Calculated properties

[rev-vdW-DF2] Nb2WS2Se4 (P3m1, #156): E_f = -0.8 eV atom⁻¹
[HSE06] Zn2La3YO8 (Amm2, #38): E_onset (α = 10 μm⁻¹) = 5.897 eV, optical reflectivity at a wavelength of 589 nm = 13.77 %, 589 nm refractive index = 2.180, absorption index k at 589 nm = 0.000, 193 nm refractive index = 3.048, absorption index k at 193 nm = 0.598
[r2SCAN] Zr4RhCo (I422, #97): average DOS within approximately ±0.2 eV of the Fermi level = 1.181 states/eV per atom
[HSE06] CsIBr (C2/m, #12), ordering with C2/m symmetry, 100% of pairs unlike: calculated band gap = 2.9 eV
[r2SCAN] La2YMn4Sn4 (Immm), at 4 GPa (remark: not the ground state): lattice parameter a = 4.633 Å, b = 7.172 Å, c-axis length = 15.12 Å, density = 7.018 g/cc, average nearest-neighbor distance ⟨dNN⟩ = 2.855 Å, shortest Y nearest-neighbour distance = 3.136 Å
[rev-vdW-DF2] As2OS2 (C2/m): V/N = 19 A^3/atom
[PBEsol] MnPd4Ni (P-1, #2): density = 10.88 g/cc, average nearest-neighbor distance ⟨dNN⟩ = 2.643 Å, lattice parameter a = 4.698 Å, b = 6.077 Å, c-axis length = 6.563 Å, Ni-site bond length averaged over the 12 nearest neighbours = 2.678 Å
[optB88-vdW] C26H20N2O4Se4 (C2/c, #15): effective mass of electrons = 2.43 m_e
[mBJ] LuInCu2Te4 (P2/m): harmonic mean of the directional hole effective masses = 0.378 m_e
[AM05] Si2GeC3 (Cm, #8): calculated band gap = 1.5 eV
[rVV10] C20H16Br2 (P-1, #2): calculated band gap = 2.8 eV
[TM] Fe3Co4Ge (P4/mmm, #123): net magnetic moment μ = 1.8 Bohr magnetons per atom